DFT results

When cubic indium zinc sulfide (Fd-3m, no. 227) is calculated with r2SCAN, the magnetic moment is 0.00 μB per atom.